First-principles data

We ran BEEF-vdW on Y6CoCu5 [Immm] (remark: doubtful: it includes the strain energy of another functional's geometry) and found that its formation enthalpy is -0.25 eV/atom.
When rhombohedral Sc2N [R-3m] is calculated with DFT-HSE06 (remark: doubtful: it includes the strain energy of another functional's geometry), the formation enthalpy is -1.35 eV/atom.
When AuCu3Al2 [I41/amd] is calculated with r²SCAN+rVV10, the formation enthalpy is -0.24 eV/atom.
When tetragonal RaPo3 [P4/mbm] is calculated with BEEF-vdW (remark: doubtful: it includes the strain energy of another functional's geometry), the formation enthalpy is -0.74 eV/atom.
We ran DFT-PBEsol on MgY2CoO6 [R-3] and found that its formation enthalpy is -2.65 eV/atom.
When monoclinic HfTaS2Se2 [Cm] is calculated with rVV10, the formation enthalpy is -1.19 eV/atom.
When hexagonal Al6Sb5As [P-62m] is calculated with DFT-r2SCAN, the formation enthalpy is -0.02 eV/atom.
We ran DFT-HSE06 on cubic Y2FeAl6 [Fm-3m] (remark: doubtful) and found that its formation enthalpy is -0.45 eV/atom.
When β-ZnP2 [P21/c] is calculated with DFT-PBEsol, the formation enthalpy is -0.24 eV/atom. As measured, ZnP2 (phase not stated) has a formation enthalpy of -101.7 kJ/mol (298 K).
When NbMo3Al4 [I4mm] is calculated with r²SCAN+SOC, the formation enthalpy is -0.23 eV/atom.
When cubic TiMnRuAl [F-43m] is calculated with MS-B86bl (remark: doubtful: it includes the strain energy of another functional's geometry), the formation enthalpy is -0.55 eV/atom.
When CaPb2Te3 [Immm] is calculated with DFT-PBEsol, the formation enthalpy is -0.79 eV/atom.